{"formula": "amorphous InGaZnO4 of low density (5.53 g/cm³)", "case": "nearest metal to an H on metal at an O vacancy holding one H (charge -1; with two electrons trapped on metals)", "xc": "LAK on r²SCAN geometries", "remark": "such values missed their lab check; a learned potential made the glass; some sites may ionize in a larger cell; most sites include a lasting rearrangement of the glass; most sites are probably less stable than at charge +1", "magnitude of the ⁶⁷Zn quadrupole coupling constant C_Q, averaged over 5 sites where the metal is Zn [MHz]": 22.7, "⁶⁷Zn C_Q magnitude (min of 5 Zn sites) [MHz]": 14.0, "largest absolute ⁶⁷Zn quadrupole coupling constant C_Q among 5 sites occupied by Zn [MHz]": 37.9, "site-to-site variation in the absolute ⁶⁷Zn quadrupole coupling constant C_Q (1σ, 5 zinc sites) [MHz]": 9.6}